Simulation summary

r2SCAN meta-GGA predicts that CsCl-type LaHg (nonmagnetic calculation) has an E_f of -0.57 eV atom⁻¹.
HSEsol gives KZnP [P6_3/mmc, no. 194] an E_f of -0.52 eV atom⁻¹.